Ca6Se5 (C2/m) / r²SCAN+rVV10 / bulk modulus divided by modulus of rigidity: 1.44 / longitudinal wave speed cL: 5.05 km/s / vt: 3.03 km/s / mean sound velocity vm: 3.35 km/s / Debye temperature θD: 330 K / minimum lattice contribution to the thermal conductivity: 0.68 W/m·K